hexagonal Zn2AuAgZr2 (space group P-6m2, hexagonal) was studied in SOGGA, where its electronic density of states near the Fermi level (within about 0.2 eV) equals 0.526 states/eV per atom, its VRH shear modulus G equals 57.53 GPa, its modulus of elasticity (Hill average) equals 150.5 GPa, its elastic stiffness c11 equals 257.6 GPa, its elastic stiffness c12 equals 94.26 GPa and its elastic stiffness c13 equals 77.51 GPa. Within PET-MAD-S 1.6 (machine-learned potential), Mg4InNbO8 (space group F-43m) is found to have an atomic volume of 11 Å3/atom. Pb3S2Se (space group C2/c) was studied in r2SCAN, where its cell parameter a equals 7.396 Å, its lattice parameter b equals 12.84 Å, its c-axis length equals 7.401 Å, its volumetric mass density equals 7.670 g/cm^3, its mean distance to the closest neighbouring atom equals 2.984 Å and its lattice angle β of the conventional cell equals 109.5 °. Within HSE06, tetragonal CdLi2SiTe4 (space group I-42m, tetragonal) is found to have a calculated lowest direct bandgap of 2.121 eV. tetragonal ScYSb (space group P4/nmm, tetragonal) was studied in mBEEF, where its enthalpy of formation equals -1.0 eV atom⁻¹. monoclinic TiSn2S5Se (space group Cm, monoclinic) was studied in r²SCAN+rVV10, where its atomic volume equals 23 Å3/atom. orthorhombic PtRhFeV (space group Pmmm, orthorhombic) was studied in optB88-vdW (remark: doubtful: it includes the strain energy of another functional's geometry), where its enthalpy of formation equals -0.4 eV atom⁻¹. rhombohedral InZr2N (space group R-3m, rhombohedral) was studied in LDA, where its enthalpy of formation equals -1.3 eV atom⁻¹. Within r2SCAN, Hf2CoN (space group Cmcm) is found to have a lowest zone-center optical phonon frequency (negative if imaginary) of 28.81 cm-1. Within PET-OMat-S (machine-learned potential), cubic BiPdEr (space group F-43m, cubic) (remark: without LO-TO splitting) is found to have a highest phonon wavenumber at q = 0 (without LO–TO splitting) of 135 cm-1. cubic SnPtRhMn (space group F-43m, cubic) was studied in r2SCAN (remark: without LO-TO splitting), where its highest phonon wavenumber at q = 0 (without LO–TO splitting) equals 195 cm-1. trigonal Pt3Ti2ZrSi3 (space group P3m1, trigonal) ((0001)-plane biaxial strain: -1%) was studied in r2SCAN, where its strain energy equals 3.540 meV atom⁻¹ and its average in-plane stress (tensile positive) equals -3.263 GPa.